Computed values

| crystal | symmetry | theory | ρ_calc [g/cm3] | decomposition energy (negative if stable) [meV per atom] | crystal binding energy relative to isolated atoms [eV atom⁻¹] | DOS(E_F) [per eV per atom] |
|---|---|---|---|---|---|---|
| nickel zirconium telluride NiZr2Te4 | Cm, no. 8 | r2SCAN+rVV10 | 6.83 | 27 | 4.70 | 0.14 |
| Ba2CrN3 | Cmce | r2SCAN | 5.68 | 44 | 4.66 | 0.14 |